DFT results

[HSE12s] CaZn (Pm-3m): calculated band gap E_g = 0.00 eV
[PBEsol] CoAsTe (Pmn21): volume = 17.9 Å³/atom
[PET-OMat-S (machine-learned potential)] ZrCoZnIn (F4̄3m, #216): volume = 16.5 Å³/atom
[LDA] W₂SnP (P4mm, #99): electronic density of states near the Fermi level (within about 0.2 eV) = 0.495 states/eV per atom, mean carrier speed at the Fermi energy = 4.271 10⁵ m/s
[vdW-DF2] PbHgTe₂ (Pmn2₁, #31), under 1 GPa: volume = 35.1 Å³/atom
[LDA] ordered SrBr₀.₇₅Cl₁.₂₅ (Pm, #6), +3.6% [100]/[010] shear strain: calculated band gap E_g = 4.54 eV
[revPBE0] Tl₃Ga₃SeS₂Te₃ (P1, #1): calculated band gap E_g = 1.40 eV
[r2SCAN+rVV10] cubic spinel cadmium indate, +2.4% (111) biaxial strain, out-of-plane dimension fixed: calculated smallest valence-to-conduction band gap at the same k-point = 1.401 eV